Computed values

DFT-r2SCAN run on Y₃Cu₃Sb₄ [No. 220], Bi atom occupying a Sb lattice site, 1 in 16 finished: ΔE_sub = 0.59 eV
DFT-HSE06 run on B19 TiPd [Pmma], Nb substituting for Ti, 1 in 16 (remark: doubtful: the cells may differ in a second way, such as a distortion that only some of them made, so their differences needn't come from the stated change) finished: ΔE_sub = 0.31 eV